DFT results

With r2SCAN, we obtain for Cu2TlF8 (I422) a formation energy from the elements of -1.8 eV per atom.

Calculations on Bi2FeZr3Hf3 (P-62m) with r2SCAN yield a formation energy from the elements of -0.3 eV per atom.

With r2SCAN, we obtain for Sn2Ir3Ti2 (R3m) a formation energy from the elements of -0.7 eV per atom.

With r2SCAN, we obtain for PtPd6Sr3B2 (R-3m) a formation energy from the elements of -0.6 eV per atom.

Calculations on KRbCsI3 (P21/m) with r2SCAN+rVV10 yield a formation energy from the elements of -1.7 eV per atom.

With r2SCAN+rVV10, we obtain for TlCs3O2 (Pmmn) a formation energy from the elements of -1.2 eV per atom.

Calculations on C15H12Au2Cl6N4 (P-1) with r2SCAN+rVV10 yield a formation energy from the elements of -0.1 eV per atom.

Calculations on PaCo2Ir (P4/mmm) with r2SCAN yield a formation energy from the elements of -0.4 eV per atom.

With r2SCAN, we obtain for Ga3RhRu2Sc3 (P-62m) a formation energy from the elements of -0.7 eV per atom.

With r2SCAN, we obtain for Ga3ZnCa2 (Fmmm) a formation energy from the elements of -0.5 eV per atom.

With r2SCAN, we obtain for ZrNiB4 (Pbam) a formation energy from the elements of -0.6 eV per atom.

Calculations on TaBr4F6 (P21/c) with r2SCAN+rVV10 yield a formation energy from the elements of -2.0 eV per atom.

With r2SCAN, we obtain for Pd3Ti2 (C2/m) a formation energy from the elements of -0.6 eV per atom.

With r2SCAN+rVV10, we obtain for UAgTl2S4 (P2/m) a formation energy from the elements of -0.9 eV per atom.

Calculations on TiCu3Cs2F12 (P21/c) with r2SCAN yield a formation energy from the elements of -2.7 eV per atom.

With r2SCAN, we obtain for Sr2CaGa2Ge2 (Immm) a formation energy from the elements of -0.7 eV per atom.

With r2SCAN+U, we obtain for LiGaCr4O8 (F-43m) a formation energy from the elements of -2.4 eV per atom.

Calculations on Ba8As5F (I-4) with r2SCAN+rVV10 yield a formation energy from the elements of -1.6 eV per atom.

With r2SCAN, we obtain for NaHfO(PO4) (C2/c) a formation energy from the elements of -3.0 eV per atom.

Calculations on CoRh6Pd (C2/m) with r2SCAN yield a formation energy from the elements of 0.0 eV per atom.

With r2SCAN+rVV10, we obtain for Ga6CaSe10 (C2) a formation energy from the elements of -0.9 eV per atom.

Calculations on KSnO(AsO4) (Pna21) with r2SCAN yield a formation energy from the elements of -1.8 eV per atom.

Calculations on ThAg2BaI8 (P-1) with r2SCAN+rVV10 yield a formation energy from the elements of -1.1 eV per atom.

With r2SCAN+U, we obtain for Mn4CaO6 (P21) a formation energy from the elements of -2.3 eV per atom.

With r2SCAN+rVV10, we obtain for La5Ca3Te8 (R-3m) a formation energy from the elements of -1.8 eV per atom.

With r2SCAN+rVV10, we obtain for BiCaNa (P-62m) a formation energy from the elements of -0.8 eV per atom.

Calculations on FePaH6 (R-3m) with r2SCAN yield a formation energy from the elements of -0.3 eV per atom.

With r2SCAN, we obtain for Ru6FeTa5 (Immm) a formation energy from the elements of -0.4 eV per atom.

Calculations on FeSr3N3 (P63/m) with r2SCAN yield a formation energy from the elements of -0.8 eV per atom.

With r2SCAN+U, we obtain for LaCuF5 (C2/c) a formation energy from the elements of -3.3 eV per atom.

With r2SCAN, we obtain for Ni5RhIn3Sn3 (Pmm2) a formation energy from the elements of -0.3 eV per atom.

Calculations on AlPdTi2 (Cmmm) with r2SCAN yield a formation energy from the elements of -0.5 eV per atom.